{"compound": "LaY₂Ga₃N₆", "space_group": "C2, monoclinic", "method": "PBEsol", "formation energy [eV/atom]": -1.1}